With r2SCAN molecular dynamics, we obtain for the recoil ejection of O from the surface of monolayer of MoS2, then modified (added O: 0.7 per nm²) (PKA: outermost O with 1 O–S bond to the surface, direction: outward normal, cell: 1.40 nm², temperature: 0 K) (remark: not checked against measurements; from the kinematics of one elastic head-on hit from behind, so not a sputtering threshold) a minimum incident He ion energy to reach the recoil threshold of 6.44 eV, a minimum incident Ne ion energy to reach the recoil threshold of 4.18 eV, a minimum incident Ar ion energy to reach the recoil threshold of 5.04 eV, a minimum incident Kr ion energy to reach the recoil threshold of 7.65 eV, a minimum incident Xe ion energy to reach the recoil threshold of 10.6 eV and an electron beam energy at the knock-on threshold of 29.2 keV.
With r2SCAN molecular dynamics, we obtain for the recoil ejection of F from the surface of α-quartz SiO2(0001) with 9.7 F per nm² (PKA: outermost F with 1 F–Si bond to the surface, direction: outward normal, cell: 1.44 nm², temperature: 0 K) (remark: not checked against measurements; from the kinematics of one elastic head-on hit from behind, so not a sputtering threshold) a minimum incident He ion energy to reach the recoil threshold of 14.7 eV, a minimum incident Ne ion energy to reach the recoil threshold of 8.49 eV, a minimum incident Ar ion energy to reach the recoil threshold of 9.71 eV, a minimum incident Kr ion energy to reach the recoil threshold of 14.1 eV, a minimum incident Xe ion energy to reach the recoil threshold of 19.2 eV and an electron beam energy at the knock-on threshold of 68.8 keV.
Calculations on the recoil ejection of S from the surface of bare zinc-blende ZnS(110) (1.22 nm² slab at 0 K, S launched along the outward normal from 0.01 Å below the top atom, 3 bonds to substrate Zn) with r2SCAN molecular dynamics (remark: not checked against measurements; from the kinematics of one elastic head-on hit from behind, so not a sputtering threshold) yield a minimum incident He ion energy to reach the recoil threshold of 19.3 eV, a minimum incident Ne ion energy to reach the recoil threshold of 8.03 eV, a minimum incident Ar ion energy to reach the recoil threshold of 7.71 eV, a minimum incident Kr ion energy to reach the recoil threshold of 9.51 eV, a minimum incident Xe ion energy to reach the recoil threshold of 12.1 eV and an electron beam energy at the knock-on threshold of 101 keV.
With r2SCAN molecular dynamics, we obtain for the recoil ejection of Br from the surface of H-passivated Si(100)-2×1 (one H on every dimer atom) after H-to-Br exchange at an areal density of 3.4 nm⁻² (PKA: outermost Br with 1 Br–Si bond to the surface, direction: outward normal, cell: 1.18 nm², temperature: 0 K) (remark: this method missed its lab check on differences between elements' cohesive energies; from the kinematics of one elastic head-on hit from behind, so not a sputtering threshold) a minimum incident He ion energy to reach the recoil threshold of 26.9 eV, a minimum incident Ne ion energy to reach the recoil threshold of 7.60 eV, a minimum incident Ar ion energy to reach the recoil threshold of 5.50 eV, a minimum incident Kr ion energy to reach the recoil threshold of 4.89 eV, a minimum incident Xe ion energy to reach the recoil threshold of 5.20 eV and an electron beam energy at the knock-on threshold of 155 keV.
With r2SCAN molecular dynamics, we obtain for the recoil ejection of As from the surface of bare GaAs(110) (kick along the outward normal to the As atom, which has 3 As-Ga bonds to the surface and is outermost, 1.35 nm² cell at 0 K) (remark: not checked against measurements; from the kinematics of one elastic head-on hit from behind, so not a sputtering threshold) a minimum incident He ion energy to reach the recoil threshold of 40.0 eV, a minimum incident Ne ion energy to reach the recoil threshold of 11.5 eV, a minimum incident Ar ion energy to reach the recoil threshold of 8.50 eV, a minimum incident Kr ion energy to reach the recoil threshold of 7.73 eV, a minimum incident Xe ion energy to reach the recoil threshold of 8.33 eV and an electron beam energy at the knock-on threshold of 217 keV.
Calculations on the recoil ejection of Mo from the surface of H/Mo(110) at a coverage of 3.6 atoms/nm² (kick along the outward normal to the Mo atom, which has 10 Mo-Mo and 1 Mo-H bonds to the surface and lies 1.07 Å below the highest atom, 0.84 nm² cell at 0 K) with r2SCAN molecular dynamics (remark: this method missed its lab check on differences between elements' cohesive energies; it passes close to another atom; from the kinematics of one elastic head-on hit from behind, so not a sputtering threshold) yield a minimum incident He ion energy to reach the recoil threshold of 51.1 eV, a minimum incident Ne ion energy to reach the recoil threshold of 13.7 eV, a minimum incident Ar ion energy to reach the recoil threshold of 9.47 eV, a minimum incident Kr ion energy to reach the recoil threshold of 7.89 eV, a minimum incident Xe ion energy to reach the recoil threshold of 8.05 eV and an electron beam energy at the knock-on threshold of 271 keV.
Calculations on the recoil ejection of F from the surface of fluorinated monoclinic HfO2(001), with 7.6 bridging F per nm² (F recoil perpendicular to and away from the surface, outermost site, 2 F–Hf surface bonds, cell area 1.06 nm², 0 K) with r2SCAN molecular dynamics (remark: not checked against measurements; the fragment may still share charge with the slab where its flight was stopped; from the kinematics of one elastic head-on hit from behind, so not a sputtering threshold) yield a minimum incident He ion energy to reach the recoil threshold of 14.4 eV, a minimum incident Ne ion energy to reach the recoil threshold of 8.30 eV, a minimum incident Ar ion energy to reach the recoil threshold of 9.49 eV, a minimum incident Kr ion energy to reach the recoil threshold of 13.8 eV, a minimum incident Xe ion energy to reach the recoil threshold of 18.8 eV and an electron beam energy at the knock-on threshold of 67.3 keV.
With r2SCAN molecular dynamics, we obtain for the recoil ejection of N from the surface of clean AlN(10-10) surface (N recoil perpendicular to and away from the surface, outermost site, 3 N–Al surface bonds, cell area 0.93 nm², 0 K) (remark: not checked against measurements; from the kinematics of one elastic head-on hit from behind, so not a sputtering threshold) a minimum incident He ion energy to reach the recoil threshold of 15.6 eV, a minimum incident Ne ion energy to reach the recoil threshold of 11.2 eV, a minimum incident Ar ion energy to reach the recoil threshold of 14.0 eV, a minimum incident Kr ion energy to reach the recoil threshold of 22.0 eV, a minimum incident Xe ion energy to reach the recoil threshold of 31.0 eV and an electron beam energy at the knock-on threshold of 64.8 keV.